According to DFT-LDA, B substituting for Si in Ge2Si (P21/m) (1 in 8) (remark: doubtful) has a substitution energy E_sub of 0.70 eV.
According to PET-OMat-S (machine-learned potential), a lead substitutional in hcp Cd (P6_3/mmc, No. 194) (1-in-36 doping, with +2% equibiaxial strain parallel to (0001)) has a substitution energy E_sub of 0.33 eV.
According to PET-OMAD-S (machine-learned potential), aluminum replacing silicon (next to 2 Co and 2 Ni) in CoNi2Si6 (Immm, No. 71) (site fraction 1/24) has a substitution energy E_sub of -0.23 eV.
According to PBE+D2, germanium replacing nitrogen (site 3 of 4) in Ga3AlN4 (P3m1, No. 156) (site fraction 1/16) (remark: doubtful: it includes the strain energy of another functional's geometry) has a substitution energy E_sub of 5.16 eV.
According to MACE-MPA-0 (machine-learned potential), platinum replacing cobalt in MoCo2 (Fd-3m, No. 227) (site fraction 1/16) has a substitution energy E_sub of 0.13 eV.
At the r2SCAN meta-GGA level, Ti substituting for Ta in TaMoCo6 (P4/mmm) (1 in 4) (remark: doubtful: it includes the strain energy of another functional's geometry) shows a substitution energy E_sub of -0.34 eV.
According to GGA-PBEsol, silver replacing cadmium in CsCdBr3 (P6_3/mmc, No. 194) (site fraction 1/6) has a substitution energy E_sub of 2.03 eV.
According to DFT-LDA, Hf substituting for Ti (5-fold site) in Pb3ZrTi2O9 (Pm) (1 in 4) (remark: doubtful: it includes the strain energy of another functional's geometry) has a substitution energy E_sub of -1.15 eV.
According to PBE+D3(BJ), tellurium replacing selenium (site 1 of 5) in Hf3Zr2Se10 (P-3m1, No. 164) (site fraction 1/30) has a substitution energy E_sub of 0.84 eV.
According to GGA-PBEsol, Ga substituting for Si in willemite-II Si3N4 (I-43d) (1 in 12) (remark: doubtful: it includes the strain energy of another functional's geometry) has a substitution energy E_sub of 2.97 eV.
At the SCAN level, germanium replacing phosphorus (next to 3 Al and 1 Ga) in Ga2AlP2As (P3m1, No. 156) (site fraction 1/8) (remark: doubtful: it includes the strain energy of another functional's geometry) shows a substitution energy E_sub of 2.27 eV.
According to rev-vdW-DF2, bismuth replacing tellurium (next to 3 Sb) in GeSb2Te4 (R3m, No. 160) (site fraction 1/16) has a substitution energy E_sub of 0.19 eV.
At the MACE-MPA-0 (machine-learned potential) level, germanium replacing boron in w-BN (site fraction 1/18) shows a substitution energy E_sub of 7.17 eV.
At the PET-OMat-S (machine-learned potential) level, Nb substituting for Ta in Hf3TaSe7Te (P3m1) (1 in 4) (remark: doubtful: it includes the strain energy of another functional's geometry) shows a substitution energy E_sub of -0.11 eV.
According to MACE-MPA-0 (machine-learned potential), zirconium replacing titanium in TiNbB2 (Amm2, No. 38) (site fraction 1/7) has a substitution energy E_sub of 0.76 eV.
At the PBE+D3(BJ) level, rubidium replacing potassium in perovskite KMgF3 (site fraction 1/7) (remark: doubtful: it includes the strain energy of another functional's geometry) shows a substitution energy E_sub of 0.18 eV.
According to rev-vdW-DF2, Sc substituting for Hf in HfSnS4 (P3m1) (1 in 4) has a substitution energy E_sub of 0.58 eV.
At the GGA-PBEsol level, Ag substituting for Ru (next to 8 Ru and 4 Ta) in TaNbRu6 (P4/mmm) (1 in 24) shows a substitution energy E_sub of 0.73 eV.
According to PBE+D3(BJ), indium replacing tin (site 2 of 3) in Sn3Ge3N8 (Pm, No. 6) (site fraction 1/6) (remark: doubtful: it includes the strain energy of another functional's geometry) has a substitution energy E_sub of 1.23 eV.
According to GGA-PBEsol, fluorine replacing oxygen in baddeleyite-type NbNO (P2_1/c, No. 14) (site fraction 1/8) has a substitution energy E_sub of 0.15 eV.
According to r2SCAN meta-GGA, bismuth replacing germanium in GeSi7 (Pm, No. 6) (site fraction 1/4) has a substitution energy E_sub of 1.77 eV.
At the r2SCAN meta-GGA level, Al substituting for Pt in CoPtNi (P3m1) (1 in 9) (remark: doubtful: it includes the strain energy of another functional's geometry) shows a substitution energy E_sub of -1.48 eV.
At the r2SCAN meta-GGA level, phosphorus replacing oxygen (next to 2 Zr) in Ba2HfZrO6 (P4/mmm, No. 123) (site fraction 1/18) (remark: doubtful: it includes the strain energy of another functional's geometry) shows a substitution energy E_sub of 8.05 eV.
At the GGA-PBEsol level, magnesium replacing aluminum in delafossite CuAlO2 (R-3m, No. 166) (1-in-7 doping, with +0.8% equibiaxial strain parallel to (0001)) shows a substitution energy E_sub of 1.75 eV.
According to AM05, Mo substituting for Nb in TaNbO5 (Pm) (1 in 4) (remark: doubtful: it includes the strain energy of another functional's geometry) has a substitution energy E_sub of 2.41 eV.
According to SevenNet-l3i5+D3(BJ) (machine-learned potential), indium replacing silicon (site 1 of 2) in SnGe2Si3N8 (C2, No. 5) (site fraction 1/6) has a substitution energy E_sub of 4.49 eV.
According to GGA-PBEsol, lead replacing yttrium in LaYO3 (P3m1, No. 156) (site fraction 1/6) has a substitution energy E_sub of 7.01 eV.
According to SevenNet-l3i5 (machine-learned potential), mercury replacing gallium in GaAl (R-3m, No. 166) (site fraction 1/25) (remark: doubtful: it relaxed to a cell whose proportions differ from the given one's by over 8%) has a substitution energy E_sub of 0.31 eV.
According to MACE-MPA-0+D3(BJ) (machine-learned potential), I substituting for Se in WSSe (P-3m1) (1 in 8) has a substitution energy E_sub of 1.03 eV.
At the GGA-PBEsol level, phosphorus replacing silicon in Y3Si2I (P-3m1, No. 164) (site fraction 1/8) shows a substitution energy E_sub of -2.23 eV.
At the GGA-PBE level, tungsten replacing niobium in PNbS4 (I-4, No. 82) (site fraction 1/8) (remark: doubtful: it includes the strain energy of another functional's geometry) shows a substitution energy E_sub of 1.64 eV.
According to WC, gallium replacing cadmium in CdS (I4/mmm, No. 139) (1-in-16 doping, with +3% equibiaxial strain parallel to (001)) (remark: doubtful: it includes the strain energy of another functional's geometry) has a substitution energy E_sub of 0.01 eV.